Calculated properties

With DFT (r2SCAN), we obtain for tetragonal Pd₆SiSb in P4/mmm a cell volume per atom of 15.3 Å³/atom.